Simulation summary

According to HSE06, a nearest-neighbor O<sub>N</sub>–Si<sub>Al</sub> pair in 2H-aluminium nitride (charge -1, spin 1/2, about Cs symmetry, nucleus: Al with 4 N at 1.86 to 1.89 Å, 3.04 Å from the atom with the most spin, mean of 2 alike) (remark: the isotropic part lacks core polarization) has an a<sub>iso</sub>(²⁷Al) of 24.3 MHz and a b(²⁷Al) = (A<sub>∥</sub> − A<sub>iso</sub>)/2 of 0.99 MHz.